DFT results

Within MACE-MPA-0 (machine-learned potential), Ni3Cu3Sn2 [R-3m, no. 166] is found to have a ΔHf of -0.1 eV atom⁻¹.
ordered LiNb0.5Ta0.5O3 [R3, no. 146] was studied in GGA-PBEsol, where its ΔHf equals -2.7 eV atom⁻¹.